Simulation summary

HfSnGeSiO₈ [Imm2, no. 44]
functional: DFT-PBEsol
mean electronic relative permittivity: 4.440

WC-type molybdenum monophosphide, (112̄0) facet, 6.4 Å thick film
functional: DFT-PBEsol
mean distance to the nearest neighbour: 2.393 Å
distance between the film's outermost nuclei: 5.053 Å
shortest distance between two atoms: 2.360 Å

In2Al4PAs5 [P3m1]
functional: DFT-PBEsol
density of states within about 0.4 eV of the Fermi level: 0.320 states/eV per atom

common salt (NaCl), (110) facet, 9.9 Å thick film
functional: DFT-PBEsol
electron affinity: 1.9 eV
experimental value: NaCl (Fm-3m): electron affinity 0.5 eV

tin(IV) oxide (SnO₂) [P3₁21, no. 152], (0001) facet, 6.3 Å thick film
functional: DFT-PBEsol
ionization energy: 7.8 eV
experimental value: SnO2 (P42/mnm): ionisation energy 7.9 eV

SnGeSb₂Te₅ [Cm, no. 8], (010) facet, 6.2 Å thick film
functional: DFT-r2SCAN
ionization energy: 4.6 eV

Zr₃GeO₈ [I4̄2m, no. 121], V_{Zr} (q = 0) (4-fold site), calculated in a cell of 24 atoms
functional: DFT (LDA)
net spin moment of the cell: 4 μB
largest spin moment on one atom: 0.665 μB

ordered BiSbSe₁.₅Te₀.₅S [Pm, no. 6], isolated sheet, 2-layer stack
functional: PBE+D3(BJ)
cleavage energy: 0.4 J/m2